Computed values

CuZr3Te6 [P31m], compare: mixture
functional: DFT-PBEsol
PBEsol equilibrium volume: 26.57 Å3/atom
PBEsol formation energy: -0.776 eV per atom